Calculated properties

Crystal & Symmetry & Case & Method & Result \\
\hline
Be$_6$NiZn & R$\bar{3}$m, no. 166 & (11$\bar{2}$0) facet, 5.5 Å film & PBEsol+DMFT & largest persistent d-electron local moment in the paramagnet 0.045 μ_B; maximum equal-time d-shell moment 0.864 μ_B; m*/m$_{band}$ 1.054 \\
Fe$_2$AlSi & Pm$\bar{3}$m, no. 221 & neutral missing Si atom (site 1 of 2), 32-atom cell & PBEsol+DMFT & largest persistent d-electron local moment in the paramagnet 0.693 μ_B; maximum equal-time d-shell moment 1.772 μ_B \\
wolframite-type zinc molybdenum oxide & - & Ti substitutional on Zn, 1 in 4 & PBEsol+DMFT & largest persistent d-electron local moment in the paramagnet 0.820 μ_B; maximum equal-time d-shell moment 1.649 μ_B \\
Mg$_2$FeRh$_4$Ge & P4/mmm, no. 123 & neutral Rh-on-Mg antisite defect (site 1 of 2), 32-atom cell & PBEsol+DMFT & largest persistent d-electron local moment in the paramagnet 3.097 μ_B; maximum equal-time d-shell moment 3.208 μ_B \\
Ta$_3$V$_2$CN$_4$ & P$\bar{6}$m2, no. 187 & neutral missing N atom (next to 6 Ta), 40-atom cell & PBEsol+DMFT & largest persistent d-electron local moment in the paramagnet 0.218 μ_B; maximum equal-time d-shell moment 1.733 μ_B \\
Mn$_2$FePdNi$_2$ & P4mm, no. 99 & - & PBEsol+DMFT & largest persistent d-electron local moment in the paramagnet 3.766 μ_B; maximum equal-time d-shell moment 3.878 μ_B \\
Pd2NiAu & P4/mmm & - & PBEsol+DMFT & largest persistent d-electron local moment in the paramagnet 0.856 μ_B; maximum equal-time d-shell moment 1.066 μ_B \\
ordered Hf$_{0.75}$Ti$_{0.25}$Te$_2$ & R$\bar{3}$m, no. 166 & sheet, 1 layer & PBEsol+DMFT & largest persistent d-electron local moment in the paramagnet 0.207 μ_B; maximum equal-time d-shell moment 1.524 μ_B \\